Simulation summary

| formula | space group | method | result |
|---|---|---|---|
| CaIr₃Sn₇ | R3̄c, rhombohedral | DFT-r2SCAN | electric field gradient V_zz at Ir -8.34 ×10²¹ V/m²; electric field gradient asymmetry η at the iridium nucleus 0.74 |
| Nb₄AuSnC₂ | P6̄m2, hexagonal | DFT-r2SCAN | electric field gradient V_zz at Au -35.4 ×10²¹ V/m²; electric field gradient asymmetry η at the gold nucleus 0.00; Au quadrupolar coupling magnitude 468 MHz; highest ν_NQR(Au) 234 MHz |
| Ni₂PtBi₆ | P3̄1m, trigonal | r2SCAN+rVV10 | electric field gradient V_zz at Pt -4.63 ×10²¹ V/m²; electric field gradient asymmetry η at the platinum nucleus 0.00 |
| Sr₄Ir₆O₁₉ | I23, cubic | DFT-r2SCAN | electric field gradient V_zz at Ir -20.0 ×10²¹ V/m²; electric field gradient asymmetry η at the iridium nucleus 0.05 |
| CaPdPt3B | P6/mmm | DFT-r2SCAN | electric field gradient V_zz at B -0.47 ×10²¹ V/m²; B quadrupolar coupling magnitude 0.463 MHz |
| Ca₄Ir₂Zn₃ | C2/m, monoclinic | DFT-r2SCAN | electric field gradient V_zz at Ir 19.5 ×10²¹ V/m²; electric field gradient asymmetry η at the iridium nucleus 0.61; Ir quadrupolar coupling magnitude 385 MHz; highest ν_NQR(Ir) 204 MHz |
| La₃AuGa₂ | P4/mmm, tetragonal | DFT-r2SCAN | electric field gradient V_zz at Au -2.27 ×10²¹ V/m²; electric field gradient asymmetry η at the gold nucleus 0.00; Au quadrupolar coupling magnitude 30.0 MHz; highest ν_NQR(Au) 15.0 MHz |
| IrZn₃ | I4/mmm, tetragonal | DFT-r2SCAN | electric field gradient V_zz at Ir -3.12 ×10²¹ V/m²; electric field gradient asymmetry η at the iridium nucleus 0.00; Ir quadrupolar coupling magnitude 61.6 MHz; highest ν_NQR(Ir) 30.8 MHz |
| Pd8Pt2Zn | C2/m | DFT-r2SCAN | electric field gradient V_zz at Pt -3.79 ×10²¹ V/m²; electric field gradient asymmetry η at the platinum nucleus 0.11 |
| LaScIr | P4/nmm, tetragonal | DFT-r2SCAN | electric field gradient V_zz at Ir 34.3 ×10²¹ V/m²; electric field gradient asymmetry η at the iridium nucleus 0.00; Ir quadrupolar coupling magnitude 677 MHz; highest ν_NQR(Ir) 338 MHz |
| RbAuSe₃ | C2/c, monoclinic | r2SCAN+rVV10 | electric field gradient V_zz at Au -47.6 ×10²¹ V/m²; electric field gradient asymmetry η at the gold nucleus 0.02 |
| CaPtIn5 | P4/mmm | DFT-r2SCAN | electric field gradient V_zz at Pt 2.41 ×10²¹ V/m²; electric field gradient asymmetry η at the platinum nucleus 0.00 |